Crystal & System & Theory & Remark & Result \\
\hline
a-In–Ga–Zn–O with cation ratio In:Ga:Zn = 4:1:1 & O atom (bonded to 1 In and 2 Ga; 3.12 Å from the defect) at interstitial H (charge +1; as a hydroxyl; nearest metals Ga at 2.5 Å, In at 2.5 Å, In at 2.5 Å, Zn at 2.7 Å and In at 3.3 Å) & r2SCAN meta-GGA & such values missed their lab check; a learned potential made the glass; the sign means little, as η is near 1 & oxygen-17 quadrupolar coupling C_Q 4.37 MHz; asymmetry η$_Q$ of the quadrupole coupling tensor 0.91 \\
amorphous phase of InGaZnO$_4$ (270 K/ps quench) & O atom (bonded to 1 In and 3 Zn; 3.78 Å from the defect) at an O vacancy (charge 0; the missing O was bonded to 2 In and 2 Zn; nearest metals Zn at 1.5 Å, Zn at 1.9 Å, In at 1.9 Å, In at 2.4 Å and Ga at 3.5 Å) & r2SCAN meta-GGA & such values missed their lab check; a learned potential made the glass & oxygen-17 quadrupolar coupling C_Q 2.50 MHz; asymmetry η$_Q$ of the quadrupole coupling tensor 0.41 \\
amorphous Ga2O3 & O atom (bonded to 3 Ga; 3.25 Å from the defect) at an O vacancy (charge +2; the missing O was bonded to 3 Ga; nearest metals Ga at 2.4 Å, Ga at 2.4 Å, Ga at 3.0 Å, Ga at 3.2 Å and Ga at 3.5 Å) & r2SCAN meta-GGA & such values missed their lab check; a learned potential made the glass; includes a lasting rearrangement of the glass & oxygen-17 quadrupolar coupling C_Q 5.55 MHz; asymmetry η$_Q$ of the quadrupole coupling tensor 0.41 \\
amorphous indium gallium oxide with an atomic In:Ga ratio of 1:1 & O atom (bonded to 4 In; 2.83 Å from the defect) at interstitial H (charge -1; as a hydroxyl; nearest metals In at 2.4 Å, In at 2.5 Å, Ga at 2.8 Å, In at 2.9 Å and In at 3.0 Å) & HSE06 on r²SCAN geometries & such values missed their lab check; a learned potential made the glass; it may ionize in a larger cell; metals trap two of the electrons, and in HSE06 such forms are almost never as stable as charge +1; includes a lasting rearrangement of the glass & oxygen-17 quadrupolar coupling C_Q 1.95 MHz \\